{"formula": "Co2Ni6Cu2H5", "sg": "P-3m1", "xc": "r²SCAN", "bulk modulus [GPa]": 199}
{"formula": "Pd4SnH2", "sg": "C2", "xc": "r²SCAN", "bulk modulus [GPa]": 151}
{"formula": "VZnC", "sg": "P-1", "xc": "r²SCAN", "volume [Å³ per atom]": 12}
{"formula": "Fe2O3 (ferric oxide)", "sg": "P63/mmc, No. 194", "xc": "r²SCAN+U", "net moment [μB per atom]": 0.0, "observed": "Fe2O3 (γ, spinel, Fd-3m): saturation moment per atom = 0.46 μB"}